Q: What does r²SCAN+rVV10 give for a surface Ti atom (bonded to 8 Si, and to Cl of the adsorbate; 0.1 Å above the adsorbate-free surface's top heavy atom; one of 2 alike) beside reacted PCl3 (split into P (on Si and Ti) and 3 × Cl (on Ti)) on bare (001) surface of C54-TiSi₂ (adsorbate coverage of 0.64 per nm²) (remark: the thin slab distorts; the surface is metastable, as it has a lower form; other products may be lower)?
A: The length of the shortest titanium–silicon bond is 2.61 Å, the longest Ti-Si bond distance is 2.95 Å and the surface–adsorbate Ti–Cl bond length is 2.25 Å.